Computed values

Calculations on the initial uptake of MoCl5 after the inhibitor 3-hexyne (100 Pa; a full layer wherever it stays) on bare Mo(110) versus amorphous Ta2O5 with 4.7 OH per nm² (precursor at 10 Pa) with transition-state theory on rev-vdW-DF2//r2SCAN+rVV10 (no better than guessing on published processes) (remark: this method missed its lab check on sticking probabilities; first steps on ideal surfaces, not a film's selectivity; one patch of a glass that a learned potential made; the limits are for a further step that takes 1 s or no time; the slab has a lower form; this approach missed its lab check on selectivity; uptake on Mo(110) is rough; uptake on Ta2O5 may be too high) yield a lower bound on log10(r_uptake on Mo(110) / r_uptake on Ta₂O₅) at 250 °C of -3.0, a lower bound on log10(r_uptake on Mo(110) / r_uptake on Ta₂O₅) at 400 °C of -6.3, a lower bound on log10(r_uptake on Mo(110) / r_uptake on Ta₂O₅) at 550 °C of -8.5, an upper limit of log10(R_Mo(110)/R_Ta₂O₅) for uptake at 250 °C of -0.1, an upper limit of log10(R_Mo(110)/R_Ta₂O₅) for uptake at 400 °C of -0.8 and an upper limit of log10(R_Mo(110)/R_Ta₂O₅) for uptake at 550 °C of -1.4.